| compound | system | method | remark | result |
|---|---|---|---|---|
| gas-phase dissociative electron attachment e⁻ + Mo(iPrCp)2 → Mo(iPrCp)⁻ + iPrCp | - | PBE0-D3(BJ)//ωB97X-D3(BJ) | not checked against measurements | Eth (thermochemical, 0 K) 4.45 eV |
| gas-phase bond fission of InHI2 yielding InI2 + H | - | r²SCAN-D4//ωB97X-D3(BJ) | not checked against measurements | 0 K bond dissociation energy 2.56 eV |
| reaction AlH2(NH3)(g) → AlH2(g) + NH3(g) | - | ωB97M-V//ωB97X-D3(BJ) | not checked against measurements | 0 K bond dissociation energy 0.92 eV |
| reaction 2 Ni(iPr-dad)2(g) + SiCl4(g) + 2 H2(g) → Ni2Si(s) + 4 iPr-dad(g) + 4 HCl(g) | iPr-dad: 1,4-diisopropyl-1,4-diazabutadiene | optB88-vdW//rev-vdW-DF2 | this method missed its lab check, putting depositions too far uphill | electronic energy of reaction 3.59 eV; ΔG at 200 °C with each gas at 1 bar 0.48 eV; ΔG at 300 °C with each gas at 1 bar -0.14 eV; ΔG at 400 °C with each gas at 1 bar -0.75 eV |